Compound & Symmetry & Case & Method & Remark & Substitution energy [eV] \\
\hline
AlB2 & P6/mmm & Ga substituting for B, 1 in 48 & DFT (r2SCAN) & - & 3.5 \\
WTiMo2S8 & Pmm2 & Sc replacing Mo (Sc_Mo) (site 2 of 2), substitution level 1/4 & optB88-vdW & doubtful: it includes the strain energy of another functional's geometry & -0.9 \\
Ge2N2O & Cm & Se substituting for Ge, 1 in 12 & rev-vdW-DF2 & doubtful: it includes the strain energy of another functional's geometry & 4.4 \\
Cs2Li3At5 & C2/m & Mn substituting for Li (6-fold site), 1 in 9 & DFT-PBEsol & doubtful & 3.8 \\